First-principles data

crystal & symmetry & system & functional & remark & energy of H2's fragments side by side in r2SCAN [eV] \\
\hline
Au4BaCa2 & P-1 & (1-10) face & r2SCAN & on (1−10), next to Au, Ba and Ca & -0.35 \\
Gd3GaO & Pnma & (100) surface & r2SCAN & on (100), next to Gd & -0.81 \\
GdNiC2 & Amm2 & (111) surface & r2SCAN & on the GdNi side of (111), next to Gd and Ni & -0.87 \\
InN2Y3 & P63/mmc & (10-10) face & r2SCAN & on (10−10), next to In and Y & -0.90 \\